Computed values

Cl–Si(100)(2×1) with one Si–Cl bond per dimer atom, C atom (in CH3; bonded to 3 H, and to Si of the surface) of reacted AlMe2(OiPr) (split into C4H10AlClO (with Cl from the slab, with no bond to the surface) and CH3 (on Si)), adsorption density 0.85 nm⁻²; PBEsol ΔSCF on r2SCAN+rVV10 geometries (remark: not checked against measurements; other products may be lower); C 1s core-level shift with respect to C bound to 3 H and Al in gaseous dimethylaluminum isopropoxide: -0.39 eV